Simulation summary

- cubic Ti2TaSn (110) (space group Fm-3m, #225): r2SCAN work function 4.23 eV
- monoclinic KLiCdO2 (space group C2/m, #12): r2SCAN shear modulus 15 GPa, Young's modulus 42 GPa
- Rb3AlO3 (space group C2/m): r2SCAN bulk modulus 42 GPa
- trigonal BaMg2O3 (space group P-3m1, #164): r2SCAN bulk modulus 116 GPa